Calculated properties

ordered Hf0.125Zr0.875O2 [P1, triclinic] | SevenNet-l3i5 (machine-learned potential) | enthalpy of mixing ΔH_mix from the Pbca end members HfO2 and ZrO2 0.842 meV/atom